Computed values

Ti₂NbAl₅(100) (I4/mmm), 9.8 Å film | DFT-PBEsol | work function φ 4.22 eV
ScVSb, (001) film, about 13 Å thick (on the ordered crystal's own axes) | DFT-r2SCAN | work function φ 3.73 eV
Mg₂NbIr(110) (F4̄3m), 4.5 Å film | N12 | work function φ 3.51 eV
IrRh2In3 (Cmmm), (010) surface, 13.1 Å film | r²SCAN+SOC | work function φ 4.69 eV
NiAl₅(112̄0) (P3̄m1), 4.2 Å film | DFT-r2SCAN | work function φ 4.40 eV
Ti₂Ni₃(001) (Cmcm), 8.5 Å film | DFT-r2SCAN | work function φ 4.32 eV
Mg₃Ir₂PtIn₃(101̄0) (P6̄2m), 19.7 Å film | DFT-r2SCAN | work function φ 4.12 eV
Zr3Ti2Ag (P4/mmm), (110) surface, 8.7 Å film | vdW-DF2 | work function φ 4.15 eV
MnAl₅(101̄0) (P6̄2m), 8.1 Å film | DFT-PBEsol | work function φ 3.77 eV
V3Al (Fm-3m), (110) surface, 8.5 Å film | vdW-DF-C09 | work function φ 4.43 eV
HfZr2S3Se3, As substituting for S in a sheet, 1 in 12 | r²SCAN+D3(BJ) (remark: doubtful) | work function φ 6.31 eV
Sc2PdCu (P4/mmm), (110) surface, 4.6 Å film | DFT-r2SCAN | work function φ 3.40 eV